Simulation summary

Compound, Symmetry, Theory, Remark, Result, measured
C15H13Cl3N3NdO, P-1, hybrid DFT (HSE06), 4f levels left out, computed least direct gap 3.55 eV, -
LiSc2SbO6, R3, hybrid DFT (HSE06), -, computed least direct gap 5.70 eV; computed band gap with spin-orbit coupling 5.65 eV; computed least direct gap with spin-orbit coupling 5.69 eV, -
orthorhombic LiScTeS4, "Imma, orthorhombic", hybrid DFT (HSE06), -, computed least direct gap 1.92 eV; computed band gap with spin-orbit coupling 1.18 eV; computed least direct gap with spin-orbit coupling 1.77 eV, -
monoclinic CuIrTaO6, "Pc, monoclinic", r²SCAN+U, -, computed least direct gap 0.46 eV, -
triclinic C12H28N6NiO6, "P-1, triclinic", hybrid DFT (HSE06), -, computed least direct gap 3.76 eV, -
cubic Cs2InGaBr6, "Fm-3m, cubic", r²SCAN+rVV10, -, computed least direct gap 1.74 eV, -
orthorhombic Na2TlNbSe4, "Fmm2, orthorhombic", r²SCAN+rVV10, -, computed least direct gap 1.68 eV; computed band gap with spin-orbit coupling 1.64 eV, -
triclinic CH8N10, "P-1, triclinic", hybrid DFT (HSE06), -, computed least direct gap 6.26 eV; computed band gap with spin-orbit coupling 6.25 eV, -
orthorhombic LiCaBi, "Pnma, orthorhombic", hybrid DFT (HSE06), -, computed least direct gap 1.04 eV; computed band gap with spin-orbit coupling 0.47 eV; computed least direct gap with spin-orbit coupling 0.47 eV, -
C11H21AuCl4N2, Cmc21, hybrid DFT (HSE06), -, computed least direct gap 2.41 eV; computed band gap with spin-orbit coupling 2.47 eV; computed least direct gap with spin-orbit coupling 2.47 eV, -
triclinic C15H16N5O3, "P-1, triclinic", hybrid DFT (HSE06), -, computed least direct gap 2.26 eV, -
tetragonal ZnH2Cl2, "P4_2/mmc, tetragonal", hybrid DFT (HSE06), -, computed least direct gap 6.21 eV; computed band gap with spin-orbit coupling 6.18 eV, -
monoclinic Cu2Ga2SeS3, "C2, monoclinic", hybrid DFT (HSE06), -, computed least direct gap 1.94 eV; computed band gap with spin-orbit coupling 1.94 eV, "CuGaS1.5Se0.5 (alloy, I-42d): optical gap 2.14 eV (absorption), optical gap 2.14 eV (temperature not clearly stated, probably 77 K, absorption)"
rhombohedral Fe5Sn(PO4)6, "R3, rhombohedral", hybrid DFT (HSE06), -, computed least direct gap 1.28 eV; computed band gap with spin-orbit coupling 1.23 eV, -
Cs2PbCdBr6, Fm-3m, hybrid DFT (HSE06), -, computed least direct gap 3.49 eV; computed band gap with spin-orbit coupling 2.40 eV; computed least direct gap with spin-orbit coupling 3.25 eV, -
tetragonal K7O2BrCl2, "I4/mmm, tetragonal", r²SCAN+rVV10, -, computed least direct gap 1.23 eV, -
orthorhombic AgCO2N3, "Pbcm, orthorhombic", hybrid DFT (HSE06), -, computed least direct gap 4.00 eV; computed band gap with spin-orbit coupling 3.97 eV, -
Na4LiIO6, C2/m, hybrid DFT (HSE06), -, computed least direct gap 4.41 eV; computed band gap with spin-orbit coupling 4.15 eV; computed least direct gap with spin-orbit coupling 4.42 eV, -
orthorhombic NaB13C2, "Imma, orthorhombic", hybrid DFT (HSE06), -, computed least direct gap 3.68 eV; computed band gap with spin-orbit coupling 3.38 eV, -
Li2BeH4, I-42m, hybrid DFT (HSE06), -, computed least direct gap 6.73 eV; computed band gap with spin-orbit coupling 5.24 eV, -
tetragonal Cs2NaHoI6, "I4/m, tetragonal", hybrid DFT (HSE06), 4f levels left out, computed least direct gap 4.45 eV; computed band gap with spin-orbit coupling 4.15 eV; computed least direct gap with spin-orbit coupling 4.15 eV, -
orthorhombic PHS2, "Pna2_1, orthorhombic", hybrid DFT (HSE06), -, computed least direct gap 3.60 eV; computed band gap with spin-orbit coupling 3.46 eV, -
Na3Y3MoO8, C2/m, r²SCAN+U, -, computed least direct gap 1.67 eV, -
CaPb2TeO6, P21/c, hybrid DFT (HSE06), -, computed least direct gap 4.35 eV; computed band gap with spin-orbit coupling 4.00 eV; computed least direct gap with spin-orbit coupling 4.00 eV, -
monoclinic Rb3DyHo2S6, "C2/m, monoclinic", r²SCAN+rVV10, 4f levels left out, computed least direct gap 3.00 eV, -
NaBiP2S6, P1, DFT (r2SCAN), -, computed least direct gap 2.18 eV; computed band gap with spin-orbit coupling 1.63 eV, -
triclinic K2VSe2S, "P-1, triclinic", hybrid DFT (HSE06), -, computed least direct gap 2.12 eV; computed band gap with spin-orbit coupling 2.00 eV, -
tetragonal Ra2UTiO6, "I4/mmm, tetragonal", hybrid DFT (HSE06), -, computed least direct gap 2.29 eV, -
tetragonal K2MgNiF6, "P4/mmm, tetragonal", hybrid DFT (HSE06), -, computed least direct gap 6.38 eV, -
CsFeUN3, P21/m, hybrid DFT (HSE06), -, computed least direct gap 1.48 eV, -
monoclinic CsNbBr6, "C2/c, monoclinic", hybrid DFT (HSE06), -, computed least direct gap 2.40 eV; computed band gap with spin-orbit coupling 2.21 eV; computed least direct gap with spin-orbit coupling 2.22 eV, -
orthorhombic Mg2GaTaN4, "Pmn2_1, orthorhombic", hybrid DFT (HSE06), -, computed least direct gap 4.50 eV; computed band gap with spin-orbit coupling 4.32 eV; computed least direct gap with spin-orbit coupling 4.47 eV, -